Calculated properties

| formula | system | theory | remark | result |
|---|---|---|---|---|
| a-InGaZnO₄ | O atom (neighbours Zn at 1.94 Å (which has 5 O), Zn at 1.95 Å (4 O), In at 2.08 Å (4 O); 3.11 Å from the defect) at an O vacancy holding one H (charge 0; as H on metal; the missing O was bonded to 1 In, 1 Ga and 1 Zn; nearest metals Ga at 1.8 Å, In at 2.0 Å, Zn at 2.5 Å, Zn at 2.8 Å and Ga at 3.6 Å) | HSE06 on r2SCAN geometries | a learned potential made the glass; it may ionize in a larger cell; this form is never the stable one in HSE06 | net s spin on the atom (in its PAW sphere) 0.008 electrons; net p spin on the atom (in its PAW sphere) 0.091 electrons |
| non-crystalline In-Zn oxide of metal composition In:Zn = 1:3 | O atom (of those within 4 Å) whose 1s level changes most at an O vacancy (charge +2) | r2SCAN with half a core hole | such values missed their lab check; a learned potential made the glass; some sites include a lasting rearrangement of the glass | shift of the onset of the O K-edge absorption (relative to the same atom without the defect, mean over the 4 sites where it's bonded to 2 In and 2 Zn) -0.24 eV; shift of the onset of the O K-edge absorption (relative to the same atom without the defect, mean over the 6 sites where it's bonded to 1 In and 3 Zn) 0.10 eV; shift of the onset of the O K-edge absorption (relative to the same atom without the defect, mean over the 3 sites where it's bonded to 4 Zn) -0.50 eV; shift of the centroid of the O K-edge absorption (relative to the same atom without the defect, mean over 16 sites) -0.12 eV; shift of the centroid of the O K-edge absorption (relative to the same atom without the defect, lowest of 16 sites) -0.42 eV; shift of the centroid of the O K-edge absorption (relative to the same atom without the defect, highest of 16 sites) 0.27 eV |